Computed values

At the HSE06 level, Sr_Hf-Ti_Hf in monoclinic HfO2 (charge -1, spin 1/2, about C1 symmetry, nucleus: O with 1 Ti at 1.86 Å, 1 Hf at 2.12 Å, 1 O at 2.12 Å and 1 Sr at 2.50 Å, 2.12 Å from the atom with the most spin) (remark: this charge is never the stable one) shows an isotropic ¹⁷O hyperfine constant A_iso of -60.2 MHz, an A_dip(¹⁷O) (A∥ = A_iso + 2A_dip) of -61.0 MHz, a quadrupolar coupling constant χ of oxygen-17 of -5.42 MHz, a ηQ of 0.63, an atomic spin population (Voronoi partitioning) of 0.376 electrons and an integrated s spin density inside the atomic PAW sphere of 0.010 electrons.

At the HSE06 level, Ta_Zr-Y_Zr in monoclinic ZrO2 in #14 (charge +1, spin 1/2, about C1 symmetry, nucleus: O with 3 Zr at 2.07 to 2.18 Å, 2.68 Å from the atom with the most spin) shows an isotropic ¹⁷O hyperfine constant A_iso of -9.87 MHz, an A_dip(¹⁷O) (A∥ = A_iso + 2A_dip) of -10.4 MHz, a quadrupolar coupling constant χ of oxygen-17 of 0.93 MHz, a ηQ of 0.84, an atomic spin population (Voronoi partitioning) of 0.060 electrons and an integrated s spin density inside the atomic PAW sphere of 0.002 electrons.

At the DD-PBE0 on HSE06 geometries level, Ga on Al's site next to Mg on Al's site in alpha-Al2O3 in R-3c (charge +1, spin 1, about C1 symmetry, nucleus: O with 3 Al at 1.86 to 2.04 Å, 6.17 Å from the atom with the most spin) shows an isotropic ¹⁷O hyperfine constant A_iso of -25.7 MHz, an A_dip(¹⁷O) (A∥ = A_iso + 2A_dip) of -56.4 MHz, a quadrupolar coupling constant χ of oxygen-17 of -12.6 MHz and an atomic spin population (Voronoi partitioning) of 0.715 electrons.